First-principles data

With rev-vdW-DF2, we obtain for Mo(NH3)P(PF3)3 adsorbed on Mo/N-terminated β-Mo2N(001) (remark: some starts fell apart, so it may be short-lived) a Mo–N bond distance in the adsorbate of 2.38 Å.